monoclinic Tl2TiCl4F2 in C2/m was studied in r²SCAN+rVV10, where its energy separation between the two highest valence bands equals 0.16 eV.

Within r²SCAN, monoclinic HgAl4O7 in C2/c is found to have an energy separation between the two highest valence bands of 0.07 eV.

Within r²SCAN+rVV10, monoclinic C13H11NOS in P2_1 is found to have an energy separation between the two highest valence bands of 0.00 eV.

MgZrSe2 in P63/mmc was studied in r²SCAN, where its energy separation between the two highest valence bands equals 0.00 eV.

monoclinic Na2Zn2O3 in P2_1/c was studied in r²SCAN, where its energy separation between the two highest valence bands equals 0.09 eV.

monoclinic SrTa2V2O11 in Cm was studied in r²SCAN, where its energy separation between the two highest valence bands equals 0.07 eV.

baddeleyite-type scandium oxyfluoride was studied in r²SCAN, where its energy separation between the two highest valence bands equals 0.00 eV.

Within r²SCAN, Ba3CaPa2O9 in P-3m1 is found to have an energy separation between the two highest valence bands of 0.09 eV.

trigonal RbHgScF6 in P312 was studied in r²SCAN, where its energy separation between the two highest valence bands equals 0.00 eV.

Within r²SCAN+rVV10, orthorhombic CaYAgTe3 in Cmcm is found to have an energy separation between the two highest valence bands of 0.01 eV.

rhombohedral RbAuF6 in R-3m was studied in r²SCAN, where its energy separation between the two highest valence bands equals 0.05 eV.

rhombohedral Cs2ZrTe3O12 in R-3m was studied in r²SCAN, where its energy separation between the two highest valence bands equals 0.00 eV.

Within r²SCAN, monoclinic TlThF5 in P2_1/c is found to have an energy separation between the two highest valence bands of 0.00 eV.

Within r²SCAN, cubic LiMgIrH6 in P-43m is found to have an energy separation between the two highest valence bands of 0.00 eV.

Within r²SCAN+rVV10, monoclinic CaSe2 in C2/c is found to have an energy separation between the two highest valence bands of 0.32 eV.

Within r²SCAN+rVV10, monoclinic Rb2AgYCl6 in P2_1/c is found to have an energy separation between the two highest valence bands of 0.00 eV.